Computed values

rev-vdW-DF2 predicts that the band of the antisymmetric Si-F stretch of F bonded to Si (one mode per cell) on amorphous SiO2 surface with 4.1 fluorine atoms per square nanometer (1.5 nm² cell) (remark: one small patch, and a learned potential made the glass) has a mean internuclear distance r of the bonds taking part in the stretch of 1.581 angstrom.
DFT (PBEsol) gives the band of the symmetric C-H stretch of CH2 bonded to C and Si (mixed with the symmetric C-H stretch of CH2 bonded to two C; one mode per cell) at the reacting site after the step Si-H* + Si(nPr)Cl3 → Si-Si(nPr)Cl2* + HCl on H–Si(100)(2×1) with one Si–H bond per dimer atom (1.2 nm² cell) (remark: the product may have lower forms) a mean internuclear distance r of the bonds taking part in the stretch of 1.109 angstrom.